Calculated properties

formula & system & method & remark & result \\
\hline
bare (001) surface of C54-TiSi$_2$ & surface Ti atom (bonded to 8 Si, and to S of the adsorbate; level with the adsorbate-free surface's top heavy atom) beside intact adsorbed COS, at a coverage of 0.64/nm² & RPBE ΔSCF on r2SCAN+rVV10 geometries & its lab check passed, but had no case like this; the thin slab distorts; the surface is metastable, as it has a lower form; partly dissociated, with a bond stretched by over 18%; its calibration, in a metal, may not carry over & core-level Ti 2p3/2 binding energy (from the Fermi level, calibrated to one measured line) 453.85 eV \\
pristine TiN (100) facet & surface Ti atom (bonded to 5 N, and to O of the adsorbate; 0.1 Å above the adsorbate-free surface's top heavy atom) beside intact adsorbed SOCl2, at a coverage of 0.86/nm² & r2SCAN ΔSCF on r2SCAN+rVV10 geometries & its lab check passed, but had no case like this; partly dissociated, with a bond stretched by over 18%; its calibration, in a metal, may not carry over; at best metastable, as a reacted form is lower & core-level Ti 2p3/2 binding energy (from the Fermi level, calibrated to one measured line) 455.21 eV \\
bare, unpassivated NiSi(010) (space group No. 62, Pnma setting, b shortest) & Ti atom (bonded to 4 I, and to 3 Si and 4 Ni of the surface) of intact adsorbed TiI4, at a coverage of 0.89/nm² & RPBE ΔSCF on r2SCAN+rVV10 geometries & its lab check passed, but had no case like this; the thin slab distorts; the surface is metastable, as it has a lower form; partly dissociated, with a bond stretched by over 18%; its calibration, in a metal, may not carry over; at best metastable, as a reacted form is lower; less sure for a transition metal in a compound & core-level Ti 2p3/2 binding energy (from the Fermi level, calibrated to one measured line) 454.46 eV \\
OH-terminated anatase TiO$_2$(001) (4.7 terminal OH nm⁻²) & surface Ti atom (bonded to 5 O, and to O of the adsorbate; 1.6 Å below the adsorbate-free surface's top heavy atom; one of 3 alike) beside intact adsorbed Hf(OMe)4, at a coverage of 0.78/nm² & HSE06 ΔSCF on r2SCAN+rVV10 geometries & its lab check passed, but had no case like this; the real surface's full reconstruction is left out; its calibration, in a metal, may not carry over; less sure for a transition metal in a compound & core-level Ti 2p3/2 binding energy (from the vacuum level of the adsorbate-free surface, calibrated to one measured line) 463.74 eV \\